The (110) surface of SiS2F12 (space group Pnnm, No. 58) was studied in r2SCAN+rVV10, where its E_vac − E_VBM equals 8.14 eV. Within r²SCAN, Be2Al8SiO16 (space group R3m) is found to have a V/N of 8.7 Å3/atom. Within r²SCAN, K2NiH4 (space group I4/mmm, No. 139) (temperature: 300) is found to have a c-axis lattice thermal conductivity at 300 K from the Boltzmann transport equation with r2SCAN of 3.89 W m-1 K-1. Within HSE, BeAl2Se4 (space group Fd-3m, No. 227) (window: 330 500) is found to have a position of the strongest Raman peak between 330 and 500 cm⁻¹ (HSE06) of 418 cm⁻¹, a HSE06 Raman efficiency of the most intense line between 330 and 500 cm⁻¹ of 81.5 10⁻⁹ per cm and steradian, a sum of HSE06 scattering efficiencies of all Raman peaks from 330 to 500 cm⁻¹ excluding longitudinal optical phonons of 81.5 10⁻⁹ per cm and steradian, a HSE06 peak area of the strongest Raman mode in the 330–500 cm⁻¹ region, normalized to the area of the entire spectrum of 23 % and a highest Γ-point phonon frequency without LO–TO splitting (HSE06) of 466 cm⁻¹. The (001) surface of Pb8Ti8O23 (space group Pm, No. 6) was studied in r2SCAN+U (remark: may be polar), where its surface energy σ equals 0.90 J/m2. Ta3Se2 (space group I4/mmm, No. 139) was studied in GGA-PBEsol, where its calculated density equals 12.16 g/cm3, its ΔE vs. competing phases equals 34 meV/atom and its density of states at the Fermi level equals 0.41 per eV per atom. CaY3Se4 (space group Pm-3m, No. 221) was studied in r²SCAN, where its G-modulus equals 44 GPa and its elastic modulus equals 110 GPa. tetragonal Nb4N3 was studied in r²SCAN, where its electron-phonon resistivity at 300 K equals 35.9 μΩ-cm. When NbN0.75 (alloy) is measured, the resistivity is 109 μΩ cm (300 K). InSnBi (space group R3m, No. 160) was studied in r2SCAN+rVV10, where its calculated density equals 8.53 g/cm3, its ΔE vs. competing phases equals 76 meV/atom, its cohesive energy Ec equals 2.84 eV atom⁻¹ and its density of states at the Fermi level equals 0.48 per eV per atom. CaMn4O5 (space group R-3m, No. 166) was studied in r2SCAN+U, where its calculated density equals 4.92 g/cm3 and its ΔE vs. competing phases equals 17 meV/atom. NaInTe2 (space group I-42d, No. 122) (temperature: 300, bands: hse06, carriers: electrons, doping: 19) was studied in strained cells' levels (r2SCAN, without spin-orbit coupling), where its electron deformation potential equals 2.7 eV. Within r²SCAN, the (101) surface of FeSb2 (space group Pnnm, No. 58) is found to have a WF of 4.69 eV.